Computed values

With r2SCAN+rVV10, we obtain for Pnma TiSi(110) on P4/nmm CaHCl(001) (remark: this method failed a lab check: work of separation) a work of interfacial separation of 0.38 J m-2.

With r2SCAN+rVV10, we obtain for Pt(111) on IrO2(110) (rutile structure) a work of separation (WoS) of 2.11 J m-2, an interfacial work of adhesion (bounded above by 2γ of the metal) of 2.11 J m-2, an equilibrium contact angle of 90 deg and a separation between the metal and substrate slabs of 1.70 Å.

With r2SCAN+rVV10, we obtain for Pm-3m ErMg(100) on Cmcm MgTi2O5(001) (remark: this method failed a lab check: work of separation) a work of interfacial separation of 2.63 J m-2.

With r2SCAN+rVV10, we obtain for CaF₂(110) with a Sr₂PdO₃(001) overlayer a work of interfacial separation of 1.27 J m-2, a shortest distance across the interface of 2.33 Å and an interface dipole Δ of -0.55 eV.

With r2SCAN+rVV10, we obtain for Ga(010) on C(111) (diamond structure) a separation between the metal and substrate slabs of 1.94 Å.

With HSE06+SOC, we obtain for the Sn₀.₁₂₅Ge₀.₈₇₅/Al₀.₈₇₅In₀.₁₂₅As heterojunction (substrate: Ge(110)) a valence band lineup (Sn0.125Ge0.875 measured from Al0.875In0.125As) of 1.317 eV, a calculated bandgap of Sn0.125Ge0.875 of 0.266 eV and a calculated bandgap of Al0.875In0.125As of 1.811 eV.

With r2SCAN+rVV10, we obtain for a two-layer NiO₂ slab (remark: this method failed a lab check: normal stiffness) a k_n of 97.7 GPa/nm.

Calculations on crystalline Ti₃NbC₄ deposited on ZrO₂ with r²SCAN (remark: a learned potential made the glass; this method failed its lab check) yield a metal gate effective work function of 4.285 eV.

Calculations on P-6m2 WN(0001) on Pnma BaCO3(100) with r2SCAN+rVV10 yield a shortest distance across the interface of 1.98 Å and an interface dipole Δ of 2.10 eV.

With r2SCAN+rVV10, we obtain for PdS₂(001) with a Rh(100) overlayer (remark: this method failed a lab check: work of separation) a work of interfacial separation of 2.18 J m-2.

Calculations on a TiGe₂(111)/Mg₂Sn(110) stack with r2SCAN+rVV10 with HSE06 band edges (remark: this method failed a lab check: a barrier's change between two metals on one substrate) yield an n-type Schottky barrier of 0.19 eV and a p-type Schottky barrier of -0.15 eV.

With r2SCAN+rVV10 with HSE06 band edges, we obtain for P42/mmc PtS(101) on F-43m GaN(110) a valence band lineup (PtS measured from GaN) of 0.87 eV and a conduction band lineup (PtS measured from GaN) of -0.56 eV.

With r2SCAN+rVV10, we obtain for Au(110) with a cubic HfO₂(110) (distorted by relaxation) overlayer (remark: an idealized interface; this method failed its lab check) a clamped-ion inverse interface capacitance of 1.7 m²/F and a clamped-ion EOT penalty of 0.6 Å.

Calculations on the BiScO₃/SrGe₀.₅Hf₀.₅O₃ heterojunction (substrate: BiScO₃(001)) with a dielectric-dependent hybrid+SOC (remark: this method failed a lab check: barrier for electrons) yield a conduction band lineup (SrGe0.5Hf0.5O3 measured from BiScO3) of 2.252 eV.

With r2SCAN with HSE06 band edges, we obtain for a HfOs/3C-SiC(001) Schottky junction (remark: this method failed its lab check) an n-type Schottky barrier of 0.46 eV and a p-type Schottky barrier of 1.76 eV.

With r²SCAN, we obtain for substitutional Te on the As site at the Ag(110)/GaAs(110) interface (at a coverage of 2.2 × 10¹⁴ atoms cm⁻²) (remark: the reference site may not be converged; a lone dopant may differ; an idealized interface; this method failed its lab check on Si and Ge) an energy to transfer the dopant from the GaAs interior to the interface of -1.32 eV.

With r2SCAN with HSE06 band edges, we obtain for a LaH₂/Ge(001) Schottky junction (remark: this method failed its lab check) an n-type Schottky barrier of 0.26 eV and a p-type Schottky barrier of 0.39 eV.

With a dielectric-dependent hybrid+SOC, we obtain for LaLuO3/LaScO3 on Sr0.5Pb0.5ZrO3(001) a valence band lineup (LaLuO₃ measured from LaScO₃) of 0.291 eV, a calculated bandgap of LaLuO₃ of 6.608 eV and a calculated bandgap of LaScO₃ of 6.066 eV.

With r2SCAN with hybrid band edges, we obtain for the Al₀.₆Hf₀.₄O₁.₇/4H-SiC heterojunction (remark: a learned potential made the glass; this method failed a lab check: barrier for electrons) a conduction band lineup (Al₀.₆Hf₀.₄O₁.₇ measured from 4H-SiC) of 0.945 eV.

With r2SCAN+rVV10, we obtain for a two-layer TaFeSe₃ slab (remark: this method failed a lab check: work of separation) an interlayer separation energy of 0.315 J m-2.

With r2SCAN with HSE06 band edges, we obtain for an AuGa/β-Ga₂O₃(100) Schottky junction (remark: this method failed its lab check) an n-type Schottky barrier of 0.21 eV and a p-type Schottky barrier of 3.97 eV.

Calculations on Pm(0001) with a TaO₂(100) overlayer with r2SCAN+rVV10 yield a work of interfacial separation of 2.36 J m-2, a shortest distance across the interface of 2.27 Å and a contact potential difference of 1.09 eV.

With r2SCAN+rVV10, we obtain for P4/mbm Hf3Si2(100) on P42/nmc ZrO2(001) (remark: this method failed a lab check: work of separation) a work of interfacial separation of 2.19 J m-2.

Calculations on Nb₂Se₉(010) on a MoO₃(100) substrate with r2SCAN+rVV10 with HSE06 band edges yield a valence band lineup (Nb₂Se₉ measured from MoO₃) of 2.50 eV and a conduction band lineup (Nb₂Se₉ measured from MoO₃) of 0.79 eV.

Calculations on AuSn(101̄0) with a Nb₅Se₄(110) overlayer with r2SCAN+rVV10 yield a work of interfacial separation of 0.91 J m-2, a shortest distance across the interface of 2.84 Å and a contact potential difference of -0.45 eV.

Calculations on a RhPb₂/Ge(001) Schottky junction with r2SCAN with HSE06 band edges (remark: this method failed its lab check) yield an n-type Schottky barrier of 0.63 eV and a p-type Schottky barrier of 0.03 eV.

With r²SCAN, we obtain for a TaPd₂/GaAs(110) Schottky junction a γ_int of 0.68 J m-2.

Calculations on RbHoO₂(0001) with a CoGa(111) overlayer with r2SCAN+rVV10 yield a shortest distance across the interface of 3.55 Å and an interface dipole Δ of 3.46 eV.

Calculations on ScN(100) on a HfSe₃(001) substrate with r2SCAN+rVV10 with HSE06 band edges yield a valence band lineup (ScN measured from HfSe₃) of -0.01 eV and a conduction band lineup (ScN measured from HfSe₃) of 0.08 eV.

With HSE06+SOC, we obtain for the Al₀.₀₆₂₅In₀.₉₃₇₅As/InP heterojunction (substrate: InAs(001)) a conduction band lineup (InP measured from Al0.0625In0.9375As) of 0.388 eV, a valence band lineup (Al0.0625In0.9375As measured from InP) of 0.226 eV, a calculated bandgap of Al0.0625In0.9375As of 0.394 eV and a calculated bandgap of InP of 1.008 eV.

Calculations on a Nb₃Au/3C-SiC(110) Schottky junction with r²SCAN yield a γ_int of 1.63 J m-2.

Calculations on W₀.₂₅Mo₀.₇₅S₂/MoTeSe bilayer with r2SCAN+rVV10 with HSE06 band edges (remark: this method failed a lab check: barrier for holes) yield a valence band lineup (MoTeSe measured from W0.25Mo0.75S2) of 0.392 eV.